Computed values

Formula	Space group	Method	Remark	net magnetic moment μ [Bohr magnetons per atom]	measured
Y6RhAg5	Cmmm, #65	r2SCAN	-	0.00	-
La2Ni4Sn3Ge	P-4m2, #115	r2SCAN	-	0.00	-
Cu2Mn3O8	C2/m	r2SCAN+U	-	0.00	-
BaAu2SiSe4	I222, #23	HSE06	-	0.00	-
Cu63Sn	Fm-3m	r2SCAN	-	0.00	-
Y2NiGe	P21/m, #11	r2SCAN	-	0.00	-
orthorhombic YMnO3	-	r2SCAN+U	-	0.80	YMnO3 (hexagonal, P63cm): saturation moment per atom = 0.04 μB (in a saturating field, average per Mn over oxygen-deficient strained film on Al2O3 with coexisting ferromagnetic and antiferromagnetic regions, SQUID magnetometry)
tetragonal CsReO4	I41/amd, #141	r2SCAN+rVV10	-	0.00	-
PbMg4Fe3P16O48	P-1, #2	r2SCAN+U	the magnetic order is undecided	0.06	-
Mg8Cd3ZnS12	P1, #1	r2SCANh	-	0.00	-
Sr6Co4O13	Cmmm, #65	r2SCAN	-	0.00	-
La2Mn2Si2N	C2/m, #12	r2SCAN	-	0.00	-
RuCd3Zn4Sn8Sb16	I-4, #82	r2SCAN+rVV10	-	0.00	-
Al48TiGe11O96	C2/m, #12	r2SCAN	-	0.00	-
mitrofanovite Pt3Te4	-	vdW-DF-cx	-	0.00	-
Td-TaIrTe4	-	optB88-vdW	-	0.00	-